Simulation summary

crystal, space group, method, mass density [g/cm3], average distance from each atom to its closest neighbor [angstrom], cell length a [angstrom], lattice parameter b [angstrom], c [angstrom], angle β between the conventional lattice vectors a and c [°]
BaCdCl₂O₂Pb, No. 8, DFT (r2SCAN), 5.749, 2.408, 12.27, 4.009, 7.690, 121.3